compound	symmetry	method	⟨d⟩ from the Co site to its 6 NNs [Å]
PtPd2CoSi4	Pm	DFT (PBEsol)	2.347